First-principles data

crystal & system & method & remark & result \\
\hline
Sn at the bcc Mo Σ5 (210)[001] symmetric tilt GB & 1 solute atom per 0.89 nm² & RPBE & the same calculation in r2SCAN missed its lab check & ΔE_seg for the most stable segregation site, bulk Mo substitutional reference (negative = attractive) -0.88 eV \\
F at the coincidence-site interface formed by joining Mo(110) to Ru(0001) & substituting on the most open Mo site, one solute atom per 1.05 nm², matched at 15:16 surface cells, rotated by 24.7°, Ru strained by 3% and 0.9% & DFT-r2SCAN & not checked against measurements; an idealized interface, with no sites tried inside the Ru; the solute relaxes over 1 Å off that site & ΔE_seg (bulk Mo substitutional reference, negative = exothermic segregation) -1.32 eV \\